{"compound": "rutile titania", "space_group": "#136", "system": "Tc-on-Ti substitution (Tc(Ti)), charge -2, spin 3/2, about Cs symmetry, nucleus: Ti with 6 O at 1.87 to 2.02 Å, 3.56 Å from the atom with the most spin", "method": "DFT-HSE06", "remark": "hardly checked against measurements for such a metal; this charge is never the stable one; much of the isotropic part may be the PAW potential's error; the orbital term is left out, and may be large", "⁴⁷Ti principal hyperfine coupling constant (smallest in magnitude) [MHz]": -0.59, "⁴⁷Ti hyperfine matrix eigenvalue with the second-largest absolute value [MHz]": 0.64, "⁴⁷Ti hyperfine matrix eigenvalue with the largest absolute value [MHz]": 0.94, "core contribution to A_iso(⁴⁷Ti) [MHz]": 2.11}